At the HSE level, monoclinic LiCrBr4 (space group P2/m) shows a net magnetic moment μ of 0.5 μ_B/atom.
According to HSEsol, orthorhombic Sc2MnRh3 (space group Cmmm) has a net magnetic moment μ of 0.8 μ_B/atom.
According to BEEF-vdW, monoclinic Li3Cu2O4 (space group C2/m) has a net magnetic moment μ of 0.1 μ_B/atom.
At the optB88-vdW level, a (100) film of Sr2IrO3 (about 7 Å thick (on the ordered crystal's own axes), with Cu for the outermost Ir) (remark: doubtful) shows a net magnetic moment μ of 0.0 μ_B/atom.
At the HSE level, a (10-10) surface slab of Ca2Pd4InSn (ca. 8 Å thick, outermost calcium exchanged for europium) shows a net magnetic moment μ of 0.9 μ_B/atom.
According to HSE, tetragonal Rh5Ni4 (space group I4/mmm) has a net magnetic moment μ of 1.0 μ_B/atom.
According to GGA-PBEsol, the (100) facet of K2NiF4-type Sr2VO4 (7.6 Å thick layer) has a net magnetic moment μ of 0.1 μ_B/atom.
At the EV93 level, the (11-20) facet of trigonal LiRaFeF6 (space group P312) (5.3 Å thick layer) shows a net magnetic moment μ of 0.6 μ_B/atom.
At the OFR2 level, tetragonal Ti2RuFe2IrGa2 (space group P-4m2) shows a net magnetic moment μ of 0.1 μ_B/atom.
At the SCAN+rVV10 level, the (10-10) facet of trigonal Li3CeBi2 (space group P-3m1) (12.1 Å thick layer) shows a net magnetic moment μ of 0.2 μ_B/atom.
At the BEEF-vdW level, a (100) surface slab of Mn2Pt5Zn (parent-cubic {110} orientation, thickness of about 8 Å, with replacement of the outermost manganese by vanadium) shows a net magnetic moment μ of 0.8 μ_B/atom.
At the GGA-PBEsol level, the (11-20) surface of LaFe (space group R-3m) (5.9 Å film) shows a net magnetic moment μ of 0.4 μ_B/atom.
According to HSE, a (100) surface slab of YMnPdSi2 (ca. 8 Å thick, outermost manganese exchanged for rhenium) has a net magnetic moment μ of 0.3 μ_B/atom.
According to HSE, a (001) film of FeCoNi (about 11 Å thick (on the ordered crystal's own axes)) has a net magnetic moment μ of 1.9 μ_B/atom.
According to LDA, the (001) facet of tetragonal CrAg8 (space group I4/mmm) (8.1 Å thick layer) has a net magnetic moment μ of 0.5 μ_B/atom.
According to HISS, the (110) surface of Sc3CoZn2 (space group P4/mmm) (4.5 Å film) has a net magnetic moment μ of 0.0 μ_B/atom.
At the GGA-PBEsol level, orthorhombic Fe7Co (space group Fmmm) (remark: doubtful) shows a net magnetic moment μ of 0.2 μ_B/atom.
According to GGA-PBEsol, the (100) facet of tetragonal GdScGe (space group I4/mmm) (6.3 Å thick layer) has a net magnetic moment μ of 2.6 μ_B/atom.
At the GGA-PBEsol level, a (0001) film of CrPd3Cu3 (about 11 Å thick (on the ordered crystal's own axes), with V for the outermost Cr) shows a net magnetic moment μ of 0.4 μ_B/atom.
According to HSEsol, the (100) facet of tetragonal CaCoMnGe2 (space group I-4m2) (3.9 Å thick layer) has a net magnetic moment μ of 1.2 μ_B/atom.
According to HSE, the (110) surface of Fe5Pt3PdNi (space group P4mm) (3.8 Å film) has a net magnetic moment μ of 1.9 μ_B/atom.
According to HSE, the (10-10) facet of trigonal CoPt (space group P-3m1) (4.6 Å thick layer) (remark: doubtful: the cells may differ in a second way, such as a distortion that only some of them made, so their differences needn't come from the stated change) has a net magnetic moment μ of 1.2 μ_B/atom.
According to GGA-PBEsol, Ni7Cu2 (space group P-31m) has a net magnetic moment μ of 0.4 μ_B/atom.
According to r²SCAN, RuCo4Ni2 (space group I4mm) has a net magnetic moment μ of 1.3 μ_B/atom.